Calculated properties

gaseous Ir(SiH3)(CO)2 (name: dicarbonyl(silyl)iridium) was studied in binary-encounter-Bethe (BEB) theory on G0W0 levels//ωB97X-D3(BJ) (remark: not checked against measurements), where its 70 eV total electron ionisation (EI) cross-section equals 17.8 Å², its 100 eV total electron ionisation (EI) cross-section equals 17.3 Å², its 200 eV total electron ionisation (EI) cross-section equals 13.9 Å², its 500 eV total electron ionisation (EI) cross-section equals 8.25 Å² and its 1000 eV total electron ionisation (EI) cross-section equals 5.03 Å². Within rev-vdW-DF2, CH3CH(CH3)NH surface species on a Ni2Al3(10-11) slab with aluminum termination is found to have a nearest-neighbour N_ads–Al_surf distance of 2.02 Å, a d_C–C of the adsorbed species of 1.53 Å and a C–N bond length in the adsorbate of 1.49 Å. Within r²SCAN+rVV10, a gain peak (mostly the O-H stretch of OH bonded to Si) in the infrared difference spectrum (after less before, reacting groups only, field normal to the surface, 20 cm-1 line width) of the step In-O-H* + HfCl4 → In-O-HfCl3* + HCl (earlier: InMe3 binds at O-H and loses Me as CH4, then H2O replaces the grafted group's Me with OH, releasing CH4 (twice)) on hydroxylated (101) face of α-cristobalite SiO2 with 4.9 OH nm⁻² present as single silanols (1.6 nm² cell) (remark: such values missed their lab check in r2SCAN+rVV10; the product may have lower forms) is found to have a vibrational frequency in the harmonic approximation of 3831 cm^-1. Within rev-vdW-DF2//r²SCAN+rVV10, the reaction Zr(NH2)* + 3 F* → ZrF3(NH2)(g) at the added Zr atom (originally bonded to 6 F) on β-ZrF4(100) + 1 ZrF4 unit (1.54 nm² cell) (remark: not checked against measurements) is found to have an energy change on desorption of the etch product of 1.85 eV. Within RPBE//rev-vdW-DF2, the reaction Ti(N(CH3)2)4* → Ti(CH3NCH2)(N(CH3)2)3* + H* on Si-terminated C54-TiSi2(111) precovered with 8.8 Cl per nm² (1.82 nm² cell) (remark: the layer has a lower arrangement that the search missed; the surface itself rearranges; the layer rearranges into a higher form than its reference, and a lower one may exist; may include a further rebuilding of the surface; the clean surface was searched harder than the layer; it binds differently on the clean surface) is found to have an ETS(covered) − ETS(clean), both relative to the gas phase of 1.78 eV. A surface Zn atom (bonded to 3 S, and to O of the adsorbate; 2.2 Å below the adsorbate-free surface's top heavy atom) beside reacted O3 (split into HO2 (with H from the slab, on S) and HOS (with SH from the slab, on Zn)) on zinc-blende ZnS(110) with one H2S per top-layer Zn, one third dissociated to SH + H (coverage 0.82 per nm²) was studied in r²SCAN ΔSCF on r²SCAN+rVV10 geometries (remark: its lab check passed, but had no case like this; the surface is metastable, as it has a lower form; other products may be lower), where its binding energy offset of the zinc 2p3/2 photoemission peak from the substrate's own peak equals 0.38 eV, its initial-state Zn 2p3/2 chemical shift referenced to the substrate signal equals 0.09 eV and its final-state component of the Zn 2p3/2 CLS (referenced to the substrate line) equals 0.29 eV. The band of the symmetric Mo-O stretch of O bonded to Hf and Mo (one mode per cell) at the reacting site before the step O-MoO2Cl* + H2O → O-MoO2(OH)* + HCl (earlier: MoO2Cl2 binds at O-H and loses Cl as HCl) on hydroxylated m-HfO2(-111) surface (OH coverage: 2.3 nm⁻² terminal, 2.3 nm⁻² bridging) (1.3 nm² cell) was studied in r²SCAN+rVV10 (remark: not checked against measurements), where its absolute IR intensity A per cell (E-field perpendicular to the surface) equals 65 km/mol. Within rev-vdW-DF2, atomic H coadsorbed with 14.4 preadsorbed NH per nm² on Mo(321) (1.11 nm² cell) (remark: this method missed its lab check on clean surfaces; the search may have missed a lower arrangement of the layer) is found to have a reaction energy of formation from gaseous H2 of -0.77 eV and a change in adsorption energy relative to the clean surface (positive = weaker binding) of -0.01 eV. Within RPBE on rescaled r²SCAN geometries, the interstitial-substitutional C-F pair, with F replacing Ir and displaced from the ideal lattice site, in Ir (#225) (108-site supercell) (remark: not checked against measurements; may include binding to the vacancy beside F; the interaction reaches far, so further shells and periodic images may matter) is found to have an Eb of the most stable configuration found (Eb > 0 for attraction) of 1.226 eV. Within HISS + one-dimensional multiphonon theory with HSE06 coupling, Zn_Ti in tetragonal SrTiO3 (net spin 1 μB at charge -1 and 0 μB at charge -2) (remark: one charge is never the lowest (negative U); depends on the cell's size; may include a distortion of the host itself; other routes probably dominate; such values missed their lab check badly, and real capture can be far faster) is found to have a direct multiphonon-emission cross section for valence-band hole capture at 300 K, q = -2 of 3.4e-15 cm². Zr on Al's site in Al8SbAs7 (F-43m) (an ordered alloy, on the 16e site with 4 As neighbours at a mean 2.48 Å) was studied in HSE (remark: a further charge may be stable; this method missed its lab check), where its maximum stable charge state, q_max equals 1 e and its q_min (lowest stable charge state) equals 0.00 e. An O atom (neighbours Zn at 1.84 Å (which has 4 O), Zn at 1.87 Å (5 O), Zn at 1.93 Å (5 O)) in amorphous 1:3:6 indium-gallium-zinc oxide (defect-free, quenched sample 8, 1 eV broadening, energy scale calibrated to ZnO's measured peak) was studied in LAK with a full core hole on r²SCAN geometries (remark: not checked against measurements; a learned potential made the glass), where its peak absorption cross section at the oxygen K edge (1st peak out of 3) equals 0.99 Mb, its O K-edge absorption cross section at the 2nd of 3 peaks equals 0.50 Mb and its σ_abs at the 3rd of 3 O K-edge peaks equals 0.48 Mb. Within optB88-vdW//rev-vdW-DF2, the reaction Ru(CH3)F4* → RuF4* + CH3* on Al/Ru-terminated RuAl(110) (remark: this method puts whole depositions too far uphill) is found to have a ΔrE for separately adsorbed species of -0.36 eV. Interstitial Mg at the perfect 60° dislocation in Si (Fd-3m) (Burgers vector 1/2⟨110⟩, line along ⟨110⟩, glide plane (111), core structure: glide set, with a 5/7 ring and its core atoms paired along the line, one defect per 15.4 Å of line) was studied in r²SCAN (remark: this method missed its lab check), where its binding energy to the dislocation (positive = attractive) at a Fermi level 0.21 eV above the VBM equals 1.15 eV and its binding energy to the dislocation (positive = attractive) at a Fermi level 0.34 eV above the VBM equals 1.31 eV. Within r²SCAN, (La, Mo)-codoped t-ZrO2 (P42/nmc) with dopants on 12.5% and 6.25% of cation sites, respectively (stress-free, one quasi-random Zr26La4Mo2O64 cell) (remark: the same calculation in r2SCAN+rVV10 missed its lab check; the tetragonal cell is distorted, and is tetragonal only on average) is found to have a direction-averaged clamped-strain static permittivity of 37.9, a minimum principal value of the static relative permittivity tensor at fixed strain of 23.0, a middle principal static relative permittivity at fixed strain of 41.7 and a largest principal static dielectric constant at fixed strain of 49.1. The H_i–B_Ga complex in zincblende GaAs (#216) (charge 0, spin 1/2, about C3v symmetry, nucleus: Ga with 4 As at 2.43 to 2.45 Å, 2.43 Å from the atom with the most spin, mean of 3 alike) was studied in HSE (remark: the isotropic part lacks core polarization), where its principal value of A(⁶⁹Ga) closest to zero equals -53.7 MHz, its intermediate-magnitude principal value of the ⁶⁹Ga hyperfine tensor equals -54.9 MHz and its largest-magnitude principal value of the ⁶⁹Ga hyperfine tensor equals -55.4 MHz. Within optB88-vdW//rev-vdW-DF2, HCl adsorbed on Si-terminated tetragonal WSi2(112) precovered with 8.0 Cl per nm² (1.24 nm² cell) (remark: the same calculation in rev-vdW-DF2 missed its lab check on clean surfaces; the surface itself rearranges; the layer rearranges into a lower form than its reference; the layer has a lower arrangement that the search missed; may include a further rebuilding of the surface) is found to have an adsorption energy E_ads (negative = bound) of -0.29 eV and a change in adsorption energy relative to the clean surface (positive = weaker binding) of 0.01 eV. Within HSE, interstitial H in amorphous In-Sn-Zn oxide (In:Sn:Zn = 3:1:2) (mean over sites) (remark: a learned potential made the glass; not checked against measurements; leaves out levels buried in the valence band, so may be too shallow; some of its traps are shallow in r2SCAN, and may ionise in a larger cell) is found to have a filled Kohn-Sham defect level relative to the conduction band minimum, charge -1, as a hydroxyl beside two trapped electrons of -0.71 eV. Within PBEsol on r²SCAN geometries, Pd impurity in MoP (#187) (rich limits set by the pure elements or spontaneous vacancies, ignoring other compounds) (remark: the same calculation in r2SCAN missed its lab check; this route is in doubt) is found to have an equilibrium activation energy for diffusion by the Mo vacancy mechanism, relative to its most stable site (Mo-rich limit) of 6.29 eV and an equilibrium activation energy Q for diffusion via Mo vacancies in the P-rich limit, measured from its lowest-energy site of 4.75 eV. Y_Ru substitutional defect in amorphous Ru70Ta30 (mean over sites) was studied in PBEsol on r²SCAN geometries (remark: the same calculation in r2SCAN missed its lab check; a learned potential made the glass; some hops differ from the host atom's; only 1 site gave a value; sites were chosen for an easy hop of the host's atom), where its vacancy-hop activation energy relative to Ru self-diffusion (migration barrier difference minus binding energy) equals -2.42 eV. Within HSE06 at r²SCAN's lattice, the La_Hf–B_Si complex in HfSiO4 (#141) (charge 0, Cs symmetry, local vibrational mode: the 3rd highest of 3, in a phonon gap) (remark: its lab check passed, but had no case like this) is found to have a vibrational frequency in the harmonic approximation of 843 cm^-1. a slab model of the orthorhombic Pca21 ZrO2 (001) surface (free-standing, 6 cation layers) (polar axis c, 1×2 cell, with 2 × (OH⁻ added on the positive face and H⁺ added on the negative face), doped with 1 Zn for Zr and 1 O vacancy per 53 Å² cell, dopants in the outermost cation layer at the polarization's positive face) was studied in LDA on r²SCAN+rVV10 geometries (remark: the same calculation in r2SCAN+rVV10 missed its lab check; the doped film is only metastable; the doped film is only metastable with the dopants in the middle; includes a rearrangement of a face with the dopants in the middle), where its Zn segregation energy relative to the central layer of the film, negative for favorable segregation equals -0.351 eV per Zn. Within HSE, C_i defect near the interface of nitrided SiO2 on the (11-20) face of 4H-SiC (0.9 Å into the amorphous SiO2 from interface 2, bonded to 1 N at charge +2, bonded to 1 H + 1 O + 2 Si at charge -2) (remark: one site in one model; shallow levels aren't counted; the defect moves or rebonds away from this site) is found to have a most stable defect charge state at the valence-band edge of 4H-SiC of 1 e and a stable charge state at the CBM of 4H-SiC of -1 e. The etch step (*N)2(*NH)SiF + HF(g) + HF(g) → (*N)2SiF2 + *NH2 + HF(g) (HF breaking the Si-N back bond (to *NH), with a second HF as the proton's relay) on a-Si3N4 surface at coverages of 4.3 nm⁻² for NH2 and 4.3 nm⁻² for NH (at the Si that starts bonded to F at 1.61, N at 1.70, N at 1.78 and N at 1.82 Å, whose 1.70 Å bond breaks, 1.16 nm² cell) was studied in r²SCAN+rVV10 (remark: this method missed its lab check on barriers; a higher saddle may lie on the way; a proton is already shared or passed in the adsorbed state; its edge-sharing tetrahedra may be unusually reactive; one patch of a glass that a learned potential made; one site of one small amorphous model; the path runs on past a lower adduct; the saddle covers only a later part of the step; the surface is metastable, as it has a lower form), where its E_act (adsorbed reactants → TS) equals 2.36 eV and its overall energy barrier (largest increase from any state to a subsequent one, including desorption) equals 2.97 eV.